Calculated properties

| crystal | space group | case | theory | density of states within about 0.4 eV of the Fermi level [states/eV per atom] | spin polarisation near the Fermi level [%] | net spin moment of the cell [μB] | largest spin moment on one atom [μB] |
|---|---|---|---|---|---|---|---|
| intermetallic CrCo2Ni9 | P4/mmm | Sn incorporated on the Cr sublattice (SnCr), 1-in-4 replacement | GGA-PBEsol | 1.380 | -41.12 | 36.47 | 1.797 |